Computed values

With r²SCAN, we obtain for Al3FeSc4 (P4/mmm, #123) (remark: the magnetic order is undecided) a magnetic moment per atom of 0.12 μB/atom.
Calculations on Br24Cl12Cs12GePb11 (P1, #1) with r²SCAN yield an enthalpy of formation of -1.56 eV atom⁻¹.
With r²SCAN, we obtain for PtTl (P6/mmm, #191) a calculated density of 15.12 g/cc and a density of states at the Fermi level of 0.288 per eV per atom.
With r²SCAN, we obtain for C2HfMo (R3m, #160) a shear modulus μ of 200 GPa and a Young modulus of 490 GPa.
Calculations on Pd5ScSe (P4/mmm, #123) with r²SCAN yield a calculated density of 9.46 g/cc, a signed distance to the hull of all other phases (positive above) of 29 meV per atom, a cohesive energy of 4.48 eV atom⁻¹ and a density of states at the Fermi level of 0.52 per eV per atom.
Calculations on AgInS4Zn2 (I-42m, #121) with r²SCAN yield an E_form of the lowest-energy stoichiometric antisite pair of 0.24 eV.
With r²SCAN, we obtain for Fe4MnSi2V (R-3m, #166) an E_form of the lowest-energy stoichiometric antisite pair of -0.07 eV.
Calculations on a (010)-oriented surface of Ag2MgSSe3Si (Pc, #7) with r²SCAN yield a valence band maximum below the vacuum level of 5.82 eV.
With r²SCAN, we obtain for ordered Hf0.5Zr2.5Si2 (P4/m, #83) a B0 of 140 GPa.
Calculations on CaO4Yb2 (Pnma, #62) with r²SCAN (remark: the magnetic order is undecided) yield a magnetic moment per atom of 0.29 μB/atom.
Calculations on Au5In2Pd5 (C2/m, #12) with r²SCAN yield a shear modulus μ of 36 GPa and a Young modulus of 99 GPa.
With HSE, we obtain for Br2Ca3Ge (C2/m, #12) a cell volume per atom of 30.1 Å3/atom.
Calculations on AlGeO3 (P-31m, #162) with an optimally tuned hybrid with spin-orbit coupling yield a computed energy gap of 6.33 eV.
With r²SCAN, we obtain for a (001)-oriented surface of O6P2Sr (P21/c, #14) a valence band maximum below the vacuum level of 8.26 eV.
In the lab, P (white, I-43m) shows a shear modulus of 1.77 GPa and a Young's modulus of 4.61 GPa. With r2SCAN+rVV10, we obtain for P (C2/m, #12) a shear modulus μ of 4 GPa and a Young modulus of 10 GPa.
Calculations on Ca6PbO8 (Fm-3m) with DD-r2SCANH with spin-orbit coupling yield a computed energy gap of 4.66 eV.
Calculations on a (001)-oriented surface of CuPr3Si2 (Pnma, #62) with r²SCAN yield a work function of 3.30 eV.
With r2SCAN+U, we obtain for CoMg2O8Ta2 (C2/c, #15) (remark: the magnetic order is undecided) a site magnetic moment (max.) of 2.62 μB, a magnetization of 0.24 T and an energy of the lowest non-ferromagnetic order relative to the ferromagnetic state of 0.0 meV per magnetic atom.
With DD-RSH-CAM with spin-orbit coupling, we obtain for AgZn2BO4 (I-42m) a computed energy gap of 3.29 eV.
With r²SCAN, we obtain for the (211) surface of antifluorite Rb2Se (Fm-3m) a surface energy γ of 0.29 J/m2.
Calculations on LaY3Sb4 (Cmmm) with r2SCAN+rVV10 yield a cell volume per atom of 30.9 Å3/atom.
Calculations on a (010)-oriented surface of orthorhombic CdP2 with HSE06, as a correction to r2SCAN+rVV10 (remark: from the mean of two unlike faces) yield an IP_HSE06 of 5.63 eV and a depth of the HSE06 conduction band minimum below the vacuum level of 3.51 eV.
With r2SCAN+U, we obtain for the (011) surface of Cu2MoO4 (Fddd) a valence band maximum below the vacuum level of 5.92 eV.
Calculations on Ag18Bi5PtSe18 (P1, #1) with r2SCAN+rVV10 yield a magnetic moment per atom of 0.00 μB/atom.